When valence-band holes in Ba(NH3)(BH4)2 in Pnma is calculated with r2SCAN+SOC (remark: The holes are so heavy that they may hop rather than move in bands, which the calculation assumes), the thermopower at 300 K for a doping level of 1e+18 cm⁻³ is 768 uV/K, the thermopower at 300 K for a doping level of 1e+19 cm⁻³ is 569 uV/K, the thermopower at 300 K for a doping level of 1e+20 cm⁻³ is 371 uV/K and the thermopower at 300 K for a doping level of 1e+21 cm⁻³ is 168 uV/K. We ran r2SCAN on beta-Tm2Si2O7 (absolute temperature 600 K) and found that its frequency at 50% cumulative lattice thermal conductivity for 100 nm grains is 76 cm-1 and its frequency at 90% cumulative lattice thermal conductivity for 100 nm grains is 415 cm-1. When NaFe(SO4)F·2H2O in P21/m is calculated with r2SCAN+U (remark: without LO-TO splitting), the highest optical phonon frequency at Γ is 3600 cm-1. We ran r2SCAN on CaY2Ge4O12 in Cmme and found that its total (electronic + ionic) dielectric constant is 12.2.